Calculations on Ag$_2$Se$_2$SnTe$_2$Zn (C2, monoclinic) with PET-OMat-S (machine-learned potential) yield a Hill-averaged shear modulus G$_H$ of 14.36 GPa, a modulus of elasticity (Hill average) of 38.60 GPa, a polycrystalline Poisson's ratio ν (Hill average) of 0.344, a polycrystalline longitudinal elastic wave velocity v$_l$ of 3.281 km s⁻¹, a speed of sound (shear waves, polycrystal) of 1.600 km s⁻¹ and a Θ$_D$ (elastic) of 172.1 K.

With rev-vdW-DF2, we obtain for HfZr3S8 (C2/m) (+5.4% shear strain between [010] and [100]) an energy relative to the unstrained structure of 3.185 meV per atom and a shearing stress of 0.831 GPa.

Calculations on baddeleyite-type scandium oxide fluoride (biaxially strained by +1% in the (001) plane) with LDA yield an effective mass of electrons of 2.54 mₑ.

Calculations on yttrium disilicide (P6/mmm, hexagonal) (-2% axial strain in the [0001] direction) with r²SCAN yield a mean ε$_{trans}$ of 0.442 %.